Simulation summary

| crystal | symmetry | case | method | remark | result | experiment |
|---|---|---|---|---|---|---|
| C | - | two-dimensional (2D) nanosheet | DFT-r2SCAN | - | work function φ 4.30 eV | - |
| LaYO3 | R32 | Sr substituting for Y, 1 in 6 | r2SCAN+rVV10 | - | total magnetic moment per cell 1 Bohr magnetons; largest on-site spin moment 0.143 Bohr magnetons | - |
| ZnCdSSe | Pm, No. 6 | - | DFT-PBE | doubtful | ⟨ε∞⟩ 7.027; n_avg (long-wavelength limit, mean over directions) 2.651 | - |
| Na₄ZrSnSe₆ | P1, No. 1 | - | MACE-MPA-0 (machine-learned potential) | - | formation enthalpy -1.00 eV atom⁻¹ | - |
| Ba₂ZnO₃ | C2/c, No. 15 | neutral interstitial Zn, 24-atom cell | HSE06@PBE | - | computed maximum bandgap in the neighbourhood of the Fermi energy 2.734 eV; computed energy of the lowest unoccupied state relative to the highest occupied state 2.734 eV | - |
| epsilon-FeSi | - | - | DFT-PBEsol | - | formation enthalpy -0.61 eV atom⁻¹ | formation enthalpy -19 kcal/mol, or -0.412 eV/atom (298 K) |
| Ta₂Co(1 0 1) surface | I4/mcm, No. 140 | 5.8 Å film | PET-MAD-S 1.6 (machine-learned potential) | - | surface energy γ 3.01 J/m2 | - |
| RbBa2PCl2 | P-6m2 | (11-20) surface, 6.7 Å film | PET-OMAD-S (machine-learned potential) | - | surface energy γ 0.43 J/m2 | - |
| Ga₃Al₂PSb₃As | Cm, No. 8 | - | DFT-PBE | - | avg. distance from As to its 4 NNs 2.512 Å; avg. distance from Sb to its 4 NNs 2.668 Å | - |
| HfTiCO | R3m, No. 160 | Zr-on-Ti substitution, 1 in 7 | DFT-PBEsol | - | lattice parameter a 3.147 Å; length of lattice vector c 15.53 Å; average of the 6 shortest interatomic distances from the doping site 2.269 Å; volume change per atom 1.735 % | - |
| Li₁₆Nb₂N₈O | R-3, No. 148 | neutral interstitial O, 27-atom cell, from the pure elements | DFT-PBE | - | energy of formation -0.54 eV | - |
| Pb₃C₂Ge | C222₁, No. 20 | - | DFT-PBE | - | DOS within ~0.4 eV of EF 0.174 states/eV per atom | - |
| In | - | (0001) thin film, about 8 Å thick, with Ag for the outermost In | DFT-PBE | - | work function φ 4.22 eV | - |
| GeSi₃ | P2/m, No. 10 | - | DFT-PBE | - | mean atomic volume 21.1 Å³ per atom | - |
| Hf3SSe5 | P3m1 | neutral Hf vacancy (site 3 of 3), 63-atom cell, from the pure elements | DFT (LDA) | doubtful: it includes the strain energy of another functional's geometry | energy of formation 6.99 eV | - |
| ZrTiSe4 | P2/m | sheet, 1 layer | PET-MAD-S 1.6 (machine-learned potential) | doubtful: it includes the strain energy of another functional's geometry | formation enthalpy -1.39 eV atom⁻¹ | - |